Simulation summary

Crystal, Space group, Method, Reflectance (450 nm) [%], Reflectance (550 nm) [%], Reflectance (633 nm) [%], Reflectance (650 nm) [%]
Ga4Ni13Sc6, "Im-3m, cubic", r²SCAN, 57, 60, 64, 64
Y3Mg3ZnAl2, P-62m, r²SCAN, 56, 67, 64, 63
Rh5Zn4In, P4/mmm, r²SCAN, 55, 52, 51, 51
Sr2Ag2In, C2/c, r²SCAN, 61, 67, 67, 67
L12 In3Th, -, r²SCAN, 67, 69, 66, 66
Ti2AgC, R-3m, r²SCAN, 37, 37, 44, 49
IrBa2N, "I-42d, tetragonal", r2SCAN+rVV10, 40, 35, 38, 39
Al2Ga7, "P-31m, trigonal", r²SCAN, 95, 94, 94, 94